Calculated properties

crystal & space group & theory & result \\
\hline
AuNbSe4 & P-1 & r2SCAN+rVV10 & mean atomic volume 22.4 Å³ per atom \\
alpha-Na2PtO3 (001) surface & - & r²SCAN & surface energy γ 1.14 J m⁻² \\